Calculated properties

Formula  System  Functional  Remark  log10 of the Eyring rate constant per bond (s⁻¹) at 80 °C and 1 M etchant  log10 of the Eyring rate constant per bond (s⁻¹) at 160 °C and 1 M etchant
reaction of H3O⁺(aq) with the SiO2 model cluster SiF3-OSiH3 that hydrolyzes the Si–O bond  with 3 extra explicit water molecules and 1 M etchant, via an associative route  ωB97M-V/C-PCM//B3LYP-D4  this method missed its lab check; the change with temperature is unreliable; probably too high, as the hydronium must stay beside the bond  -2.8  -2.0